Computed values

Calculations on Cd4BeSe2S3 (space group C2) with HSE06 hybrid DFT (remark: doubtful: it includes the strain energy of another functional's geometry) yield an energy of mixing from BeCd4Se5 and BeCd4S5 in the I-4 structure of 4.134 meV/atom.